Computed values

Crystal, Space group, Case, Theory, Cleavage energy [J/m2]
rhombohedral Bi2MnTe4, "R-3m, rhombohedral", "two-dimensional crystal, 1L nanosheet", DFT-LDA, 0.27